First-principles data

formula & space group & case & theory & remark & result \\
\hline
3C-CSi & F-43m & Zn at the Si position, 3C polytype, charge +1, spin 3/2, about Td symmetry, nucleus: C with 4 Si at 1.88 to 1.89 Å, 6.02 Å from the atom with the most spin, mean of 12 alike & HSE & - & isotropic ¹³C hyperfine coupling constant 0.41 MHz; axial component b of the carbon-13 hyperfine tensor (A∥ = a + 2b) 0.43 MHz; site spin magnetisation (Voronoi-cell integration) 0.011 electrons; p-projected spin magnetization within the atom's PAW sphere 0.007 electrons \\
C & Fd-3m & Mg on C's site next to a vacancy of C, charge -2, spin 1, about D3d symmetry, nucleus: C with 4 C at 1.53 to 1.55 Å, 2.43 Å from the atom with the most spin, mean of 6 alike & r²SCAN on HSE06 geometries & in a test radical the isotropic part was over 25% off the all-electron value & isotropic ¹³C hyperfine coupling constant 7.17 MHz; axial component b of the carbon-13 hyperfine tensor (A∥ = a + 2b) 1.16 MHz \\